DFT results

| crystal | space group | case | method | remark | result |
|---|---|---|---|---|---|
| (101)-oriented Sc5Ru4Pt surface | P4/mmm | 9.4 Å thick | HSEsol | - | calculated bandgap energy 0.00 eV |
| (11-20)-oriented Au2AgInSb surface | P3m1 | 8.6 Å thick | r²SCAN+SOC | - | WF 4.50 eV |
| SrAuAl4Ge2 | R-3m | neutral strontium vacancy, 32-atom cell, μi = μi(pure element) | rSCAN | doubtful: it includes the strain energy of another functional's geometry | E_form 3.40 eV |
| copper niobate | P-1 | silver substituting for copper, 1-in-4 replacement | HISS | not the ground state | calculated energy gap between occupied and unoccupied states 3.115 eV; net spin magnetic moment per cell 2 μ_B; largest on-site spin moment 0.807 μ_B |
| ordered MoSe0.5Te1.5 | - | neutral tellurium vacancy (site 2 of 3) in a sheet, 36-atom cell, μi = μi(pure element) | DFT-r2SCAN | doubtful | E_form 1.60 eV |
| La2Cr2CSi2 | I4/mmm | antimony substituting for silicon, 25% Sb doping | DFT-PBEsol | - | near-Fermi-level density of states (DOS, window half-width ≈ 0.4 eV) 0.973 states/eV per atom |
| WNi3Pt3Cu5 | Cm | - | SevenNet-l3i5 (machine-learned potential) | - | isotropic shear modulus μ (Hill approximation) 54.24 GPa; polycrystalline Young's modulus (Hill) 148.8 GPa; maximum phonon frequency at Γ (simulation cell) 230.7 cm^-1; ΔH_mix relative to WPt6Cu5 (Cmmm) and WNi6Cu5 (Cmmm) -15.51 meV/atom; νH 0.372; longitudinal wave velocity of the polycrystalline aggregate 4.444 km s⁻¹ |
| Ir2Pt | Cmcm | - | DFT-HSE06 | doubtful: it includes the strain energy of another functional's geometry | E_f 0.08 eV/atom |
| Ba2Pt6GaGe | R-3m | neutral platinum vacancy, 30-atom cell, μi = μi(pure element) | DFT-HSE06 | doubtful: it includes the strain energy of another functional's geometry | E_form 1.16 eV |
| Zn3Cd3S4Se2 | P1 | - | PET-OMat-S (machine-learned potential) | - | volume per atom 24.2 Å3/atom |
| Nb2MoGa2 | P4/mbm | - | SevenNet-0 (machine-learned potential) | - | bulk elastic modulus 172 GPa |
| Mg2ZrTiN4 | P2/m | - | mTASK | - | calculated maximum gap around the Fermi energy 1.314 eV; calculated energy gap between occupied and unoccupied states 1.314 eV |
| MnCo3Al2 | P4/mmm | (101) surface, 10.7 Å film | DFT-PBEsol | - | net spin moment 0.78 μB/atom |
| TiCoPtGa | I-4m2 | - | PET-OMat-S (machine-learned potential) | - | bulk elastic modulus 181 GPa |
| Sn4Sb3Te | Cmmm | iodine substituting for tellurium, 1-in-4 replacement | DFT-PBEsol | - | near-Fermi-level density of states (DOS, window half-width ≈ 0.4 eV) 0.475 states/eV per atom |
| ordered ZnS0.5Te0.5 | R3m | neutral sulfur vacancy (site 2 of 2), 32-atom cell, μi = μi(pure element) | DFT-HSE06 | doubtful: it includes the strain energy of another functional's geometry | E_form 3.77 eV |
| (100)-oriented PtAuCuIn surface | I-4m2 | 6.0 Å thick | DFT-r2SCAN | doubtful | near-Fermi-level density of states (DOS, window half-width ≈ 0.2 eV) 0.425 states/eV per atom |
| Na2TcI6 | R-3 | tellurium substituting for iodine, 1-in-24 replacement | rVV10 | - | substitution energy 0.99 eV |
| AgCu2GaS4 | I-42m | Si substituting for Ga, 1 in 4 | DFT-HSE06 | - | substitution energy -0.79 eV |
| Ti6NbBi | Amm2 | neutral titanium vacancy (site 2 of 4), 32-atom cell, μi = μi(pure element) | PET-OMat-S (machine-learned potential) | - | E_form 1.26 eV |
| Hf4TiSSe9 | Cm | sheet, 2L | HSE06+D3 | - | E_vac − E_VBM 6.01 eV |
| (100)-oriented Mg2Y2Cu surface | Ibam | 6.4 Å thick | DFT-r2SCAN | - | WF 2.79 eV |
| MgScS2 | R-3m | neutral magnesium vacancy, 28 atoms per supercell | DFT-PBEsol | - | near-Fermi-level density of states (DOS, window half-width ≈ 0.4 eV) 0.370 states/eV per atom |
| (100)-oriented Co4PtNi8 surface | C2/m | 11.7 Å thick | DFT-r2SCAN | - | net spin moment 1.09 μB/atom |